{"compound": "aminated m-HfO2(001) (3.8 μ-NH2 and 3.8 μ-OH per nm²)", "system": "reaction O-H* + MoO2Cl2 → O-MoO2Cl* + HCl at a full inhibitor layer of aniline (bound by aniline + NH2* → C6H6N* + NH3; 3.8 per nm²), less one molecule per cell,, 1.06 nm² cell, gas at 10 Pa", "method": "transition-state theory on r²SCAN+rVV10", "remark": "not checked against measurements; from a constrained structure, not a true saddle; the slab has a lower form; the true top may be higher; with estimated vibrations", "log10 of the net rate per site in s⁻¹, ignoring competing reactions (250 °C)": -0.4, "log10 of the net rate per site in s⁻¹, ignoring competing reactions (400 °C)": 0.1, "log10 of the net rate per site in s⁻¹, ignoring competing reactions (550 °C)": 0.0}